HSE03 gives a two-dimensional crystal of SSeV (on the lattice of MoSSe) a largest local magnetic moment (spin contribution) of 1.222 Bohr magnetons.